Simulation summary

At the DFT-r2SCAN level, Ga incorporated on the Si sublattice (GaSi) in 4H-SiC (at the 2b Wyckoff position with 4 C nearest neighbours, average distance 1.89 Å) shows a distance between Ga and its nearest neighbor C in the 0 charge state of 1.96 Å, a Ga displacement from the ideal lattice site, charge state 0 of 0.11 Å, a distance between Ga and its nearest neighbor C in the -1 charge state of 1.99 Å and a Ga displacement from the ideal lattice site, charge state -1 of 0.01 Å.
According to DD-RSH-CAM, Ga on C's site in C (space group Fd-3m) has a distance between Ga and its nearest neighbor C in the +1 charge state of 1.77 Å, a Ga displacement from the ideal lattice site, charge state +1 of 0.04 Å, a distance between Ga and its nearest neighbor C in the 0 charge state of 1.77 Å, a Ga displacement from the ideal lattice site, charge state 0 of 0.03 Å, a distance between Ga and its nearest neighbor C in the -1 charge state of 1.78 Å and a Ga displacement from the ideal lattice site, charge state -1 of 0.00 Å.